Simulation summary

formula & space group & theory & remark & heat of formation [eV/atom] & observed \\
\hline
ScB2N3 & P63/m & RPA@r2SCAN & - & -1.0 & - \\
W2SSe3 & Pmm2 & PET-OMat-S (machine-learned potential) & doubtful: it includes the strain energy of another functional's geometry & -0.6 & - \\
beta-tin(II) selenide & Cmcm & rev-vdW-DF2 & - & -0.5 & formation enthalpy = -94.5 kJ/mol (β, 298 K) \\
TaWRhNi$_{5}$ & Amm2 & vdW-DF-cx & doubtful: it includes the strain energy of another functional's geometry & -0.3 & - \\